Simulation summary

[ωB97M-V without VV10//ωB97X-D3(BJ)] gaseous InMe3(OMe2), name: (dimethyl ether)trimethylindium: molecular dipole moment = 3.27 D